1. aqueous ligand substitution [Hf(OH)$_{4}$(H$_{2}$O)$_{2}$] + C$_{2}$H$_{4}$O$_{3}$ → [Hf(C$_{2}$H$_{2}$O$_{3}$)(OH)$_{2}$(H$_{2}$O)$_{3}$] + H$_{2}$O, ligand, in any protonation state: glycolate: PBE0-D3(BJ)/SMD//B3LYP-D4 with no outer waters (remark: not checked against measurements, and ωB97M-V/SMD's mean absolute error on binding constants is 8.1 log units) log10(K$_{eq}$) at T = 25 °C 5.0
2. aqueous-phase conversion of [TiO(OH)$_{4}$]²⁻ to [TiO(C$_{2}$O$_{4}$)(OH)$_{2}$]²⁻ with uptake of one C$_{2}$H$_{2}$O$_{4}$ and release of 2 H$_{2}$O, ligand, in any protonation state: oxalate: ωB97M-V/SMD//B3LYP-D4 with 12 explicit outer waters (remark: not checked against measurements, and ωB97M-V/SMD's mean absolute error on binding constants is 1.8 log units) log10(K$_{eq}$) at T = 25 °C 17.4, Δ$_{r}$G⦵(25 °C) -99.1 kJ mol⁻¹
3. aqueous ligand substitution [Zr(OH)$_{4}$(H$_{2}$O)$_{2}$] + CH$_{2}$O$_{2}$ → [Zr(CHO$_{2}$)(OH)$_{3}$(H$_{2}$O)$_{2}$] + H$_{2}$O, ligand, in any protonation state: formate: ωB97M-V/SMD//B3LYP-D4 with 12 explicit outer waters (remark: not checked against measurements, and ωB97M-V/SMD's mean absolute error on binding constants is 1.8 log units) log10(K$_{eq}$) at T = 25 °C 4.9, Δ$_{r}$G⦵(25 °C) -28.0 kJ mol⁻¹
4. aqueous-phase reaction [Hf(OH)$_{2}$(H$_{2}$O)$_{6}$]²⁺ + C$_{2}$H$_{2}$O$_{4}$ → [Hf(C$_{2}$O$_{4}$)(H$_{2}$O)$_{6}$]²⁺ + 2 H$_{2}$O, ligand, in any protonation state: oxalate: DLPNO-CCSD(T)/CBS//B3LYP-D4 plus ωB97M-V/SMD solvation with no outer waters (remark: not checked against measurements, and ωB97M-V/SMD's mean absolute error on binding constants is 8.1 log units) log10(K$_{eq}$) at T = 25 °C 13.4
5. [Zr(OH)$_{2}$(H$_{2}$O)$_{6}$]²⁺ + C$_{2}$H$_{4}$O$_{2}$ ⇌ [Zr(C$_{2}$H$_{3}$O$_{2}$)(OH)(H$_{2}$O)$_{6}$]²⁺ + H$_{2}$O in water, ligand, in any protonation state: acetate: r2SCAN-D4/SMD//B3LYP-D4 with no outer waters (remark: not checked against measurements, and ωB97M-V/SMD's mean absolute error on binding constants is 8.1 log units) log10(K$_{eq}$) at T = 25 °C 1.5
6. aqueous equilibrium [ZrCl(OH)(H2O)6]²⁺ + Cl⁻ + H⁺ ⇌ [ZrCl2(H2O)6]²⁺ + H2O: ωB97M-V/C-PCM//B3LYP-D4 with no outer waters and a literature proton hydration energy (remark: not checked against measurements, and ωB97M-V/SMD's mean absolute error on binding constants is 8.1 log units) log10(K$_{eq}$) at T = 25 °C -5.2
7. aqueous ligand substitution [Ge(C$_{2}$H$_{3}$O$_{2}$)(OH)$_{3}$(H$_{2}$O)] + C$_{2}$H$_{4}$O$_{2}$ → [Ge(C$_{2}$H$_{3}$O$_{2}$)(C$_{2}$H$_{4}$O$_{2}$)(OH)$_{3}$] + H$_{2}$O, ligand, in any protonation state: acetate: r2SCAN-D4/SMD//B3LYP-D4 with no outer waters (remark: not checked against measurements, and ωB97M-V/SMD's mean absolute error on binding constants is 8.1 log units) log10(K$_{eq}$) at T = 25 °C 0.4
8. the aqueous equilibrium [HfF3(OH)(H2O)2] + HF ⇌ [HfF4(H2O)2] + H2O: ωB97M-V/SMD//B3LYP-D4 with 12 explicit outer waters (remark: not checked against measurements, and ωB97M-V/SMD's mean absolute error on binding constants is 1.8 log units) log10(K$_{eq}$) at T = 25 °C 4.4, Δ$_{r}$G⦵(25 °C) -25.3 kJ mol⁻¹
9. aqueous equilibrium [MoO3(H2SiO4)]²⁻ + H4SiO4 + H2O ⇌ [MoO3(H3SiO4)2(H2O)]²⁻, ligand, in any protonation state: silicate: PBE0-D3(BJ)/SMD//B3LYP-D4 with no outer waters (remark: not checked against measurements, and ωB97M-V/SMD's mean absolute error on binding constants is 8.1 log units) log10(K$_{eq}$) at T = 25 °C -3.0
10. the aqueous equilibrium [TaO(OH)3(H2O)2] + C2F3O2⁻ + H⁺ ⇌ [Ta(C2F3O2)(OH)4(H2O)] + H2O, ligand, in any protonation state: trifluoroacetate: DLPNO-CCSD(T)/CBS//B3LYP-D4 plus ωB97M-V/SMD solvation with no outer waters and a literature proton hydration energy (remark: not checked against measurements, and ωB97M-V/SMD's mean absolute error on binding constants is 8.1 log units) log10(K$_{eq}$) at T = 25 °C 2.4
11. aqueous-phase reaction [Zr(OH)$_{2}$(H$_{2}$O)$_{6}$]²⁺ + C$_{2}$H$_{5}$NO$_{2}$ → [Zr(C$_{2}$H$_{5}$NO$_{2}$)(OH)$_{2}$(H$_{2}$O)$_{4}$]²⁺ + 2 H$_{2}$O, ligand, in any protonation state: glycinate: PBE0-D3(BJ)/SMD//B3LYP-D4 with 12 explicit outer waters (remark: not checked against measurements, and ωB97M-V/SMD's mean absolute error on binding constants is 1.8 log units) log10(K$_{eq}$) at T = 25 °C 1.2
12. binding of HF to [Sb(OH)$_{3}$] in water to give [SbF(OH)$_{2}$(H$_{2}$O)]: r2SCAN-D4/SMD//B3LYP-D4 with no outer waters (remark: not checked against measurements, and ωB97M-V/SMD's mean absolute error on binding constants is 8.1 log units) log10(K$_{eq}$) at T = 25 °C 5.7
13. the aqueous equilibrium [GeF2(OH)3]⁻ + HF ⇌ [GeF3(OH)2]⁻ + H2O: PBE0-D3(BJ)/SMD//B3LYP-D4 with 12 explicit outer waters (remark: not checked against measurements, and ωB97M-V/SMD's mean absolute error on binding constants is 1.8 log units) log10(K$_{eq}$) at T = 25 °C 2.5
14. solution-phase exchange [TaO(OH)$_{4}$(H$_{2}$O)]⁻ + C$_{2}$H$_{4}$O$_{2}$ ⇄ [Ta(C$_{2}$H$_{3}$O$_{2}$)(OH)$_{5}$]⁻ + H$_{2}$O (solvent: water), ligand, in any protonation state: acetate: DLPNO-CCSD(T)/CBS//B3LYP-D4 plus ωB97M-V/SMD solvation with no outer waters (remark: not checked against measurements, and ωB97M-V/SMD's mean absolute error on binding constants is 8.1 log units) log10(K$_{eq}$) at T = 25 °C 0.9
15. aqueous ligand substitution [Si(OH)$_{4}$] + C$_{2}$H$_{4}$O$_{3}$ → [Si(C$_{2}$H$_{2}$O$_{3}$)(OH)$_{2}$(H$_{2}$O)] + H$_{2}$O, ligand, in any protonation state: glycolate: ωB97M-V/SMD//B3LYP-D4 with 12 explicit outer waters (remark: not checked against measurements, and ωB97M-V/SMD's mean absolute error on binding constants is 1.8 log units) log10(K$_{eq}$) at T = 25 °C -0.1, Δ$_{r}$G⦵(25 °C) 0.8 kJ mol⁻¹
16. the aqueous equilibrium [SiO2(OH)2]²⁻ + C6H6O ⇌ [SiO2(C6H5O)(OH)]²⁻ + H2O, ligand, in any protonation state: phenolate: ωB97M-V/SMD//B3LYP-D4 with 12 explicit outer waters plus a DLPNO-CCSD(T) correction found without them (remark: not checked against measurements, and ωB97M-V/SMD's mean absolute error on binding constants is 1.8 log units) log10(K$_{eq}$) at T = 25 °C -1.7